Calculated properties

When ThCoSbAs [P4/nmm] is calculated with DFT-PBE, the enthalpy of formation is -0.76 eV per atom. When KTaS3 [Cc] is calculated with r2SCANh, the enthalpy of formation is -1.34 eV per atom. When (C2H8N)2(Br2)Cl2 [C2/m] is calculated with r2SCAN+rVV10, the enthalpy of formation is -0.35 eV per atom. When Cs2Li2Hg3S5 [Cm] is calculated with DFT-r2SCAN, the enthalpy of formation is -0.86 eV per atom. We ran DFT-r2SCAN on Y2CBr [I41/amd] and found that its enthalpy of formation is -0.85 eV per atom. We ran r2SCAN+rVV10 on TlIn(CN2)2 [I-42d] and found that its enthalpy of formation is 0.05 eV per atom. When LuYCu2Te4 [P2/m] is calculated with r2SCAN+rVV10, the enthalpy of formation is -1.01 eV per atom. When HfBeBi [R-3m] is calculated with DFT-r2SCAN, the enthalpy of formation is -0.15 eV per atom. We ran DFT-r2SCAN on Rb3BiF6 [R3] and found that its enthalpy of formation is -2.82 eV per atom. When Li3CrMnP2 [Pmm2] is calculated with DFT-r2SCAN, the enthalpy of formation is -0.62 eV per atom. When Cu3MoCl6 [P31m] is calculated with r2SCAN+rVV10, the enthalpy of formation is -0.81 eV per atom. We ran DFT-PBE on Cs3Cu8Se6 [C2/m] and found that its enthalpy of formation is -0.46 eV per atom. We ran r2SCAN+rVV10 on Pt2SeI2 [I-4m2] and found that its enthalpy of formation is -0.18 eV per atom. We ran DFT-PBEsol on Ag2ReO4 [P3m1] and found that its enthalpy of formation is -0.99 eV per atom. When tetragonal triuranium silicide is calculated with DFT-PBE, the enthalpy of formation is -0.25 eV per atom. In experiments on it, the formation enthalpy is -22 kcal/mol (298 K). When GdRuPH [P4/nmm] is calculated with DFT-r2SCAN, the enthalpy of formation is -1.04 eV per atom. We ran r2SCAN+rVV10 on BeP2O5F2 [C2/c] and found that its enthalpy of formation is -2.66 eV per atom. When NaU2Cl6 [P-3] is calculated with r2SCAN+rVV10, the enthalpy of formation is -2.12 eV per atom. When K2P3 [Fmmm] is calculated with DFT-r2SCAN, the enthalpy of formation is -0.57 eV per atom. When BaSrIrH5 [Imm2] is calculated with DFT-r2SCAN, the enthalpy of formation is -0.67 eV per atom. We ran DFT-r2SCAN on Pd2Al2Si [P-3m1] and found that its enthalpy of formation is -0.59 eV per atom. When cobalt diarsenide [Pbca] is calculated with DFT-r2SCAN, the enthalpy of formation is -0.24 eV per atom. Experiment gives CoAs2 (marcasite, Pnnm) a formation enthalpy of -22 kcal/mol (298 K). We ran DFT-PBE on Sr2CoO2Cl2 [I4/mmm] and found that its enthalpy of formation is -2.08 eV per atom. We ran DFT-PBE on RbCuHfS3 [Cmcm] and found that its enthalpy of formation is -1.28 eV per atom.